Simulation summary

According to AM05, Mo substituting for Zr in HfZrC2 in R-3m (under +1% of biaxial strain in the (0001) plane ({111} on the underlying cubic axes), 1 in 8) has a density of electronic states g(E) within roughly 0.4 eV on either side of the Fermi level of 0.215 states/eV per atom. According to DFT (LDA), the (11-20) surface of CuPt-ordered InAlP2 in R3m (4.0 Å film) (remark: doubtful: it includes the strain energy of another functional's geometry) has a specific surface energy of 0.76 J/m^2.